4H-silicon carbide (10-10) (P6_3mc), 10.7 Å thick hydrogen-passivated film | DFT-r2SCAN | ionization potential 5.2 eV
Mg2STe (I-42d) | DFT-HSE06 | calculated max. energy gap near EF 3.354 eV | calculated energy of the lowest unoccupied state relative to the highest occupied state 3.354 eV
Co2Ni7 (P-31m), (11-20) surface, 6.4 Å film | HSE12 (remark: doubtful: the run may have ended in a false, metastable or unconverged electronic or spin state) | DOS within ~0.2 eV of EF 0.210 states/eV per atom | spin polarization around the Fermi energy 19.50 % | maximum local spin moment 2.202 Bohr magnetons
Pt7Ag2 intermetallic (P-31m), (0001) face, 13.8 Å thick | DFT-r2SCAN | γ_surf 1.4 J m⁻²
ScIn7N8 (C2/m), neutral Li interstitial, 32-atom cell, from the pure elements | SCAN+rVV10 (remark: doubtful: it includes the strain energy of another functional's geometry) | defect formation energy 2.5 eV
Rb2KCoH6 (Fm-3m) | PET-OMat-S+D3(BJ) (machine-learned potential) | bulk elastic modulus 28 GPa
lanthanum bismuth selenide (La6BiSe5) (C2/m), (010) face, 6.5 Å thick | DFT-r2SCAN | DOS within ~0.2 eV of EF 0.588 states/eV per atom
S2 Se2 Sn3 Ta1 Te4 (Pm) | rev-vdW-DF2 | DOS within ~0.4 eV of EF 0.370 states/eV per atom | excess enthalpy over a mechanical mixture of Pm TaSn3S6Se2 and Pm TaSn3Te6Se2 6.470 meV/atom
LiInSi2O6 clinopyroxene (001), 7.6 Å thick | vdW-DF-C09 | CBM depth below vacuum 4.6 eV
Ti3CuAl8 intermetallic (Imm2), neutral missing titanium atom (v_{Ti}) (site 2 of 3), 24-atom host supercell | DFT-r2SCAN | mean radial shift ⟨Δr⟩ of the defect's first neighbours (negative if inward) -0.007 Å | maximum host-atom displacement 0.067 Å
tantalum nickel telluride (TaNiTe2) (Pmna), freestanding sheet, 2L | r2SCAN+D3(BJ) | cleavage energy 0.5 J m⁻²
yttrium indium sulfide (Y4InS2) (P2_1/m), neutral sulfur interstitial (S_{i}), 28-atom host supercell | HISS | DOS within ~0.4 eV of EF 0.440 states/eV per atom
Zn3Hg5Se4Te4 (P1) | DFT-r2SCAN | formation enthalpy -0.4 eV atom⁻¹
chromium(II) bromide (001) (P4_2/mnm), 9.4 Å thick | TM (remark: doubtful: it includes the strain energy of another functional's geometry) | γ_surf 0.6 J m⁻²
Ta6Ru7 (R-3m), (10-11) surface, 8.7 Å film | DFT-PBEsol | DOS within ~0.2 eV of EF 0.943 states/eV per atom
KNa2LaI6 (R3) | BLYP+D3(BJ) | formation enthalpy -2.0 eV atom⁻¹